optPBE-vdW predicts that Au at the Ni position (site 7 of 7) in IrNi7GeSi7 [Pm, #6] (1-in-14 replacement) has a substitution energy E_sub of 1.49 eV.

r²SCAN predicts that Nb at the Zr position in ordered Zr0.5Ti0.5MoC2 [P-1, #2] (1-in-4 replacement) has a lattice constant a of 3.101 Å, a cell parameter along the b axis of 5.413 Å, a unit-cell parameter c of 5.447 Å, an average bond length at the dopant site (6 nearest neighbors) of 2.224 Å and a change in average atomic volume of -0.915 %.

HSE predicts that the (100) surface of Ba2CdAsBi [Cmc21, #36] (film 9.4 angstroms in thickness) has a γ_surf of 0.61 J/m^2.

PBEsol+DMFT gives the (001) surface of FeZn2 [Cmcm, #63] (film 8.4 angstroms in thickness) a maximum PM-phase persistent d-shell moment of 2.296 μB and a largest unscreened (instantaneous) d-shell local moment of 2.571 μB.

PET-OMAD-S (machine-learned potential) gives the (10-11) surface of PtCu6 [R-3, #148] (film 12.9 angstroms in thickness) a γ_surf of 1.93 J/m^2.

r²SCAN gives O at the F position (6-fold site) in Rb3NiF7 [P4/mbm, #127] (1-in-28 replacement) a net spin magnetization integrated over the cell of 1 μB.

BEEF-vdW predicts that Pd2Te3 [R-3, #148] (remark: doubtful: it includes the strain energy of another functional's geometry) has an E_f of -0.27 eV atom⁻¹.

LDA gives KCr3S5 [C2/m, #12] (remark: not the ground state) a calculated largest gap near EF of 0.319 eV and a calculated energy gap between occupied and unoccupied states of 0.319 eV.

HSE gives a sheet of ordered W0.5Mo0.5Se0.5Te1.5 a calculated largest gap near EF of 1.565 eV and a calculated energy gap between occupied and unoccupied states of 1.565 eV.

r²SCAN predicts that Pd at the Co position in Heusler FeCo2Ga (1-in-16 replacement) has a DOS within ~0.4 eV of EF of 0.379 states/eV per atom, a spin polarization near EF of -7.97 %, a net spin magnetization integrated over the cell of 41.59 μB and a largest on-site spin moment of 3.016 μB.

GGA-PBEsol gives the (010) surface of PtNi5Al6 [Cmmm] (18.5 Å film) a γ_surf of 1.79 J/m^2.

HSE predicts that the (110) surface of ordered Sn0.25Ge0.75 [I-42d, #122] (H-terminated 6.3 Å slab) has a calculated lowest direct band-gap energy E_dir of 1.992 eV.